- Cl-terminated Ge(100)-(2×1) (one Cl per dimer atom), etch step (*Ge)2(*GeCl)GeCl + Br2(g) → (*Ge)2GeBrCl + *GeBrCl (Br2 breaking the Ge-Ge dimer bond), simulation cell of 1.28 nm²: r2SCAN+rVV10 length of the new Ge-Br bond in the product (shorter of two) 2.35 Å, length of the new Ge-Br bond in the product (longer of two) 2.36 Å
- bare amorphous InGaZnO₄ substrate, surface Ga atom (bonded to 3 O, and to N of the adsorbate; 1.9 Å below the adsorbate-free surface's top heavy atom) beside reacted Ti(NMe2)4 (split into C6H18N3Ti (on O and Zn) and C2H6N (on Ga)), surface concentration Γ = 0.86 nm⁻²: PBEsol ΔSCF on r2SCAN+rVV10 geometries (remark: its lab check passed, but had no case like this; one small patch, and a learned potential made the glass; its calibration, in a metal, may not carry over; other products may be lower) gallium 2p3/2 ionisation energy referred to the adsorbate-free surface's vacuum level after calibration against a single measured line 1122.54 eV